GdNi2Si2 (I4/mmm) by DFT (r2SCAN) -> cell volume per atom 15.0 Å^3/atom